Computed values

amorphous phase of GeO2, one He atom, at one cell's bottleneck, in a ring of 7 Ge and 7 O atoms, centred 2.27 Å from the nearest atom of the undisturbed glass, closest contact He to O 2.55 Å | r2SCAN+rVV10 (remark: a learned potential made the glass) | jump length across the barrier 5.6 Å | largest net atomic displacement in the glass network on barrier crossing 0.0 Å | Em of that single hop from its higher-energy site (coarser settings) 0.15 eV | diffusion barrier of that individual hop from its more stable site, with coarser settings 0.15 eV